Calculated properties

Within HSE06 ΔSCF on r2SCAN+rVV10 geometries, a surface Si atom (bonded to 3 N; 0.1 Å below the adsorbate-free surface's top heavy atom) beside intact adsorbed O3 on bare (10-10)-oriented β-Si3N4 surface (coverage 0.76 per nm²) (remark: its lab check passed, but had no case like this; a bond of the surface opens) is found to have a core-level Si 2p3/2 binding energy (from the vacuum level of the adsorbate-free surface, calibrated to one measured line) of 108.73 eV and a core-level Si 2p3/2 binding-energy shift (relative to the substrate's own line) of 1.29 eV. The fluorine–gallium complex (F_O–Ga_Hf) in ordered Hf0.5Zr0.5O2 (No. 7) (polar orthorhombic phase, Hf and Zr in alternate (001) planes, charge -1, spin 1/2, on the O site with 2 Hf and 1 Zr at a mean 2.11 Å, about C1 symmetry, nucleus: Ga with 3 O at 1.97 to 2.00 Å, part of the defect and with the most spin) was studied in r2SCAN on HSE06 geometries (remark: this charge is never the stable one; the isotropic part lacks core polarization; in a test radical the isotropic part was over 25% off the all-electron value), where its isotropic ⁶⁹Ga hyperfine coupling a equals 7324 MHz and its axial ⁶⁹Ga hyperfine coupling b (A∥ = a + 2b) equals 46.1 MHz. atomic Cl adsorbed on Si-terminated Mo3Si(110) precovered with 8.9 Si per nm² (1.35 nm² cell) was studied in r2SCAN+rVV10//rev-vdW-DF2 (remark: the same calculation in rev-vdW-DF2 missed its lab check on clean surfaces), where its adsorption energy (negative if bound) equals -3.67 eV and its change in adsorption energy from the clean surface (positive if weaker) equals -0.32 eV. Within binary-encounter-Bethe (BEB) theory on Hartree-Fock orbitals with an ωB97M-V threshold, gaseous GaH(PH3) (name: hydrido(phosphine)gallium) (remark: this method missed its lab check) is found to have a peak total electron-impact ionization cross section of 9.13 Å². Within r2SCAN+rVV10//rev-vdW-DF2, Mo(CO)5 surface species on a Mo5Si3(110) slab with silicon termination (remark: the same calculation in rev-vdW-DF2 missed its lab check; a ligand is bound by another atom than usual) is found to have a formation energy (against Mo(s), CH4(g), H2O(g) and H2(g)) of 8.85 eV. Within r2SCAN meta-GGA, V_N near the Si3N4/GaN(1-100) interface (3.5 Å into the amorphous Si3N4 from interface 2, at a site bonded to 3 Si) (remark: one site in one model; shallow levels aren't counted) is found to have a stable charge across the gap of GaN of 1 e. An O atom (bonded to 3 Ga; 2.64 Å from the defect) at an O vacancy holding one H (charge +1; as H on metal; the missing O was bonded to 2 Ga and 1 Zn; nearest metals Ga at 1.6 Å, Zn at 2.4 Å, Ga at 2.4 Å, Ga at 3.1 Å and Ga at 3.1 Å) in amorphous Ga-Zn oxide (Ga:Zn = 2:1) was studied in r2SCAN meta-GGA (remark: not checked against measurements; a learned potential made the glass; without the cell's charged background, about 0.2 eV higher per unit of positive charge; with the core hole its sign may differ), where its initial-state O 1s binding-energy shift (relative to its element's mean in the defect-free film) equals 0.45 eV and its initial-state O 1s binding-energy shift (relative to the same atom without the defect) equals 0.09 eV. Within r2SCAN+rVV10//rev-vdW-DF2, Ti(CH3)Cl3* → TiCl3* + CH3* on H-precovered, Al-terminated Al3Ti(110) (17.1 H/nm²) (1.4 nm² cell) (remark: the same calculation in rev-vdW-DF2 missed its lab check on clean surfaces' barriers; the saddle has no imaginary mode on a rigid slab; the layer rearranges into a higher form than its reference, and a lower one may exist; the search may have missed a lower arrangement of the layer) is found to have an activation barrier from the adsorbed reactant of 0.04 eV. Within r2SCAN meta-GGA, a free-standing 3 nm thick (010) film of NiSi (Pnma) (18 atomic layers, with 3.5 N atoms/nm² adsorbed in an ordered layer on the top face, 300 K, current along [100], by projection on atomic spheres) is found to have a share of the ballistic conductance carried by surface states (over 75% of their weight within 5 Å of the surface) of 0.0 %. Within RPBE, Rh2Si (No. 62) (Co2Si-type structure, axes b < a < c, in shear on (010) along [001], other stresses relaxed) is found to have a true shear stress (at 1.4% shear strain) of 1.20 GPa, a true shear stress (at 3.5% shear strain) of 2.95 GPa, a true shear stress (at 7% shear strain) of 5.58 GPa, a true shear stress (at 10.5% shear strain) of 7.54 GPa, a true shear stress (at 14% shear strain) of 8.34 GPa and a true shear stress (at 15.8% shear strain) of 8.39 GPa. A Hf atom (bonded to 1 H at 1.90 Å and 5 O at 2.04 to 2.16 Å; bonded to the added H; 1.5 Å into the amorphous HfO2 from the interface) at an O vacancy with added H (charge +1; 0.5 Å into the amorphous HfO2 from the interface) in a stack of amorphous Al2O3 capped with amorphous HfO2 was studied in HSE06 ΔSCF (remark: atoms' shifts narrowly missed their lab check; one small model of the interface; includes a wider rearrangement of the stack; atoms move off their sites; the frozen core made Hf's shifts 21% too large in test molecules), where its core-level Hf 4f binding-energy shift (relative to the mean line inside the amorphous HfO2 without the defect) equals 0.01 eV. Within HISS, H_i in the interface region of Al2O3 on As-terminated GaAs(001) (3.5 Å into the amorphous Al2O3 from interface 2, the lower As-terminated (001) face of GaAs against Al2O3, bonded to 1 O at charge +1, bonded to 1 Al at charge -1, Fermi level at the VBM of GaAs, against H2 molecules) (remark: one site in one model; not checked against measurements) is found to have a formation energy (charge +1) of 0.67 eV. Pd on C's site in C (Fd-3m) (charge +1, spin 1/2, about C3v symmetry, nucleus: C with 4 C at 1.49 to 1.56 Å and 1 Pd at 2.51 Å, 1.49 Å from the atom with the most spin, mean of 3 alike) was studied in HSE06 hybrid DFT, where its isotropic ¹³C hyperfine coupling a equals -20.5 MHz, its axial ¹³C hyperfine coupling b (A∥ = a + 2b) equals 1.00 MHz, its net spin on the atom (in its Voronoi cell) equals -0.001 electrons, its net s spin on the atom (in its PAW sphere) equals -0.003 electrons and its net p spin on the atom (in its PAW sphere) equals -0.012 electrons. Within DFT (PBEsol), cation-deficient rocksalt ZnO with 4.17% Y and 2.08% compensating vacancies on the cation sublattice (stress-free, one quasi-random Zn45Y2O48 cell) (remark: not checked against measurements) is found to have a lattice constant a of 4.289 Å. Rhenium at the aluminum position in 2H-AlN (net spin 2 μB at charge +2 and 1 μB at charge +1) was studied in HSE06 hybrid DFT (remark: such values missed their lab check), where its emission width at 0 K (electron capture at charge +2) equals 0.46 eV and its emission width at 0 K (hole capture at charge +1) equals 0.46 eV. The band of the O-H stretch of OH bonded to three La (2 modes per cell) at the reacting site before the step O-H* + SiMe3(NMe2) → O-SiMe3* + HNMe2 on hydroxylated hexagonal La2O3(0001) surface with 10.0 OH/nm² (1.2 nm² cell) was studied in rev-vdW-DF2 (remark: such values missed their lab check in r2SCAN+rVV10; one of several forms of this termination), where its harmonic wavenumber (intensity-weighted mean) equals 3685 cm-1. InGaZnO4:S (R3m, 2.78% substitution on the O site, [S] = 1.4×10²¹ cm⁻³) (crystal with Ga and Zn in separate layers, periodic array of neutral dopants, site beside 1 Ga and 3 Zn, at the undoped r2SCAN lattice, site symmetry m, no spin-orbit coupling) was studied in HSE06 on r2SCAN geometries (remark: not checked against measurements; another form is close in energy, and other methods may prefer it; the valence band edge is ill-defined), where its shift on doping of the lowest level into which the valence band edge splits equals -0.220 eV, its spectral weight of the lowest level into which the valence band edge splits equals 40 %, its shift on doping of the second-lowest level into which the valence band edge splits equals 0.459 eV and its spectral weight of the second-lowest level into which the valence band edge splits equals 43 %. BH2N(C(CH3)(NCH3))(CH3) adsorbed on the Co(0001) surface was studied in optB88-vdW//rev-vdW-DF2 (remark: the same calculation in rev-vdW-DF2 missed its lab check on binding energies; a lower, chelated state may have been missed), where its harmonic free energy of adsorption at 10 Pa (400 °C) equals -0.20 eV. a single B adatom on bare NiAl(110) was studied in r2SCAN+rVV10, where its distance to the nearest Ni atom (at its lowest site) equals 1.85 Å, its height above the clean surface's outermost atom (at its lowest site) equals 0.53 Å, its Bader charge (at its lowest site) equals -1.28 e and its magnitude of its Hirshfeld spin moment (at its lowest site) equals 0.00 μB. Within r2SCAN meta-GGA, the calcium–magnesium complex (Ca_La–Mg_Al) in rhombohedral LaAlO3 (charge 0, atom: Ca with 10 O at 2.32 to 2.93 Å, part of the defect) is found to have a Bader charge of Ca (ground state) of 1.60 e. Within r2SCAN+rVV10, a single Ni adatom on hydroxylated monoclinic HfO2(-111), with 2.3 terminal OH and 2.3 bridging OH per nm² (unreacted with the surface) (remark: this method missed its lab check) is found to have a binding energy against the free atom (positive if bound) of 2.76 eV. Within r2SCAN+rVV10 on r2SCAN geometries, interstitial Ti in a-SiCN:H with 21 at.% H (charge +3, Fermi level at mid-gap, mean over cells' lowest sites) (remark: not checked against measurements; the glass is a bond-switching model; the guest binds to a flaw of the glass in some cells; the glass settled further in some cells) is found to have a solution energy (against bulk Ti) of 1.33 eV and a solution energy (against a free Ti atom) of -3.54 eV. An O atom (bonded to 3 In and 1 Zn; 3.89 Å from the defect) at interstitial H (charge -1; as H on metal; nearest metals In at 1.8 Å, In at 1.9 Å, Zn at 2.9 Å, In at 3.0 Å and In at 3.2 Å) in amorphous In-Zn mixed oxide with a molar In-to-Zn ratio of 2:1 was studied in HSE06 on r2SCAN geometries (remark: such values missed their lab check; a learned potential made the glass; usually not the lowest form at this charge), where its quadrupole coupling C_Q of ¹⁷O equals 3.56 MHz. Within ωB97M-V//ωB97X-D3(BJ), gaseous V(NtBu)H2 (name: (tert-butylimido)dihydridovanadium) (remark: not checked against measurements) is found to have an adiabatic electron affinity of 1.67 eV.